Formula, Space group, Theory, Mean bond length between the Ta site and its 15 nearest neighbours [Å]
TiTaCo2Si2, "P2_1/m, No. 11", GGA-PBE, 2.859